Computed values

thermal ALD of NiSi2 on Si-terminated NiSi2(111) from NiCl2, then SiH3Cl, doses: 10 Pa for 2 s then 100 Pa for 10 s, with 5 s purges by a mean-field microkinetic model on r2SCAN+rVV10//rev-vdW-DF2 (worse than guessing on published processes) (remark: this model missed its lab check; growth from the precursor alone may be false; some by-products' volatility is assumed; saturation is unsure, as dense layers rebuild the surface; self-limited growth; the amount may depend on the film's assumed reach) → net Ni deposition per ALD cycle at 400 °C 24 atoms/nm², net Si deposition per ALD cycle at 400 °C 47 atoms/nm²
thermal ALD of NiSi on Ni/Si-terminated NiSi(111) using Ni(CO)4 and then SiH3Cl, doses: 10 Pa for 2 s then 100 Pa for 10 s, with 5 s purges by a mean-field microkinetic model on r2SCAN+rVV10//rev-vdW-DF2 (worse than guessing on published processes) (remark: this model missed its lab check; growth from the precursor alone may be false; the model has no sink for the precursor's carbon, so any that stays limits growth; no growth of NiSi, with solid C favoured; that may be false, as this functional puts deposition too far uphill; not yet steady) → net Ni deposition per ALD cycle at 100 °C 0.00 atoms/nm², net Si deposition per ALD cycle at 100 °C 0.00 atoms/nm², net Ni deposition per ALD cycle at 200 °C 0.082 atoms/nm², net Si deposition per ALD cycle at 200 °C 0.00 atoms/nm²